According to HSE06+SOC, free holes in monoclinic AgInSeTe (space group No. 9) has a Seebeck coefficient at 900 K and a carrier concentration of 1e+18 cm⁻³ of 549 μV K⁻¹, a Seebeck coefficient at 900 K and a carrier concentration of 1e+19 cm⁻³ of 436 μV K⁻¹, a Seebeck coefficient at 900 K and a carrier concentration of 1e+20 cm⁻³ of 251 μV K⁻¹ and a Seebeck coefficient at 900 K and a carrier concentration of 1e+21 cm⁻³ of 107 μV K⁻¹.